| compound | space group | system | functional | remark | result |
|---|---|---|---|---|---|
| amorphous InGaZnO_x (In/Ga/Zn molar ratio 2/1/3) | - | O atom (bonded to 1 In and 3 Zn; 1.91 Å from the defect) at interstitial H (charge +1; as a hydroxyl; nearest metals Zn at 2.4 Å, Zn at 2.4 Å, In at 2.5 Å, In at 2.6 Å and In at 2.7 Å) | DFT (r2SCAN) | not checked against measurements; a learned potential made the glass; without the cell's charged background, about 0.2 eV higher per unit of positive charge; with the core hole its sign may differ | initial-state O 1s binding-energy shift (relative to its element's mean in the defect-free film) 0.07 eV; initial-state O 1s binding-energy shift (relative to the same atom without the defect) 0.10 eV |
| freestanding HfO<sub>2</sub> membrane with (101) faces and 8 cation layers, derived from the polar oIII polymorph (Pca2_1) | - | polar axis c, at -1.5% biaxial strain, with 1 × (OH⁻ added on the positive face and H⁺ added on the negative face) per 35 Å² cell | one-shot HSE06 on r2SCAN+rVV10 orbitals and geometries | not checked against measurements; the bare film is only metastable; sensitive to the arrangement of H | change in ionisation energy from the bare film (from the bulk band edge, mean of both faces) -0.49 eV |
| sapphire (Al<sub>2</sub>O<sub>3</sub>) | - | aluminum-site lanthanum next to aluminum-site gallium, charge -1, spin 1/2, about C1 symmetry, nucleus: Al with 6 O at 1.84 to 1.98 Å, 3.67 Å from the atom with the most spin | DD-PBE0 on HSE06 geometries | this charge is never the stable one; the sign means little, as η is near 1 | quadrupole coupling eQVzz/h of ²⁷Al -2.85 MHz |
| C on O's site with added H near the interface of amorphous SiO2 on β-Ga2O3(-201) | - | 3.2 Å into the β-Ga2O3 from interface 1 | hybrid DFT (HSE06) | one site in one model; includes a wider rearrangement of the stack; an unsure charge correction; its depth differs with its charge; the passivant doesn't stay bonded at the defect; not checked against measurements | binding energy (positive if bound) relative to a free H atom (Fermi level at the VBM of β-Ga2O3) 7.81 eV |
| bare WC(0001), ending in W | - | ordered monolayer of the carboxylic acid C5H10O2 (R-COOH → RCOO* + ½ H2, R = butyl), 5.47 molecules per nm², 2 per cell | BEEF-vdW on rev-vdW-DF2 geometries | not checked against measurements; a carboxylate has bent over, and binds through its carbon too | reaction energy per molecule (from the uncoated surface and the gas, negative if favourable) -1.73 eV |
| NiAl<sub>3</sub> | Pnma | cementite-type structure, axes c < a < b, in tension along [001], other stresses relaxed | DFT-PBEsol | - | true tensile stress (at 13.8% tensile strain) 9.88 GPa; true tensile stress (at 15% tensile strain) 9.88 GPa; true tensile stress (at 17.5% tensile strain) 9.64 GPa |
| gas-phase reaction MoH2Cp2 + C6H5OH → MoH2(OC6H5)Cp + CpH | - | second reactant: a molecular model of a phenolic hydroxyl; surface modeled: an oxidised carbon mask, or a resist | transition-state theory with Eckart tunneling on ωB97M-V//ωB97X-D3(BJ) | not checked against measurements; part of the path wasn't followed, so the barrier may be higher | log10 of the reaction probability per collision (100 °C, high-pressure limit) -29.6; log10 of the reaction probability per collision (200 °C, high-pressure limit) -24.8; log10 of the reaction probability per collision (300 °C, high-pressure limit) -21.5; log10 of the reaction probability per collision (400 °C, high-pressure limit) -19.3 |
| hydroxylated (0001) slab of hexagonal La<sub>2</sub>O<sub>3</sub> (OH coverage: 10.0 nm⁻²) | - | surface O atom (bonded to H and 3 La; donating an H bond to S; 0.7 Å below the adsorbate-free surface's top heavy atom) beside reacted H2S (split into SH (on La) and H (on O)), coverage 0.83 per nm² | r2SCAN ΔSCF on r2SCAN+rVV10 geometries | its lab check passed, but had no case like this; one of several forms of this termination; the surface is metastable, as it has a lower form; other products may be lower; a little less sure, as it converged slowly | core-level O 1s binding energy (from the vacuum level of the adsorbate-free surface, calibrated to one measured line) 534.11 eV |
| HfZrO<sub>4</sub> | Pc | zirconium-site yttrium, polar orthorhombic phase, Hf and Zr in alternate (001) planes, charge 0, spin 1/2, about C1 symmetry, nucleus: O with 2 Hf at 2.05 to 2.28 Å and 1 Zr at 2.18 Å, 2.39 Å from the atom with the most spin | DD-PBE0 on HSE06 geometries | a lower, rearranged state exists | isotropic ¹⁷O hyperfine coupling a -33.2 MHz; axial ¹⁷O hyperfine coupling b (A∥ = a + 2b) -45.1 MHz; quadrupole coupling eQVzz/h of ¹⁷O -4.49 MHz; net spin on the atom (in its Voronoi cell) 0.277 electrons |
| interstitial hydrogen in amorphous indium silicon oxide (In:Si = 5:1) | - | mean over samples, Fermi level at the conduction band minimum, against ½H2 | HISS | a learned potential made the glass; the activation energy is too high, to judge by measurements on In-Ga-Zn oxides | lowest formation energy plus long-range migration barrier (charge +1) 0.44 eV |
| Si(001)-(2×1) surface covered with adsorbed hydrogen | - | band of the Si-H stretch of SiH bonded to two Si and Sn (one mode per cell) at the reacting site before the step H* + H* → H2(g) (at neighbouring atoms of two dimers in one row (Si-H and Sn-H)), 2.4 nm² cell | r2SCAN+rVV10 | - | mean length of the stretching bonds 1.492 Å; Cartesian force constant between the bond's two atoms (along the bond) 16.2 eV/Å² |
| amorphous indium-gallium oxide (1:1 In:Ga) | - | O atom (bonded to 3 Ga; 2.35 Å from the defect) at an O vacancy holding two H (charge 0; as two H on metals; the missing O was bonded to 2 In and 2 Ga; nearest metals Ga at 2.2 Å, Ga at 2.2 Å, In at 2.3 Å, In at 2.8 Å and In at 3.4 Å) | DFT (r2SCAN) | such values missed their lab check; a learned potential made the glass | quadrupole coupling C_Q of ¹⁷O 6.04 MHz; field-gradient asymmetry η 0.38 |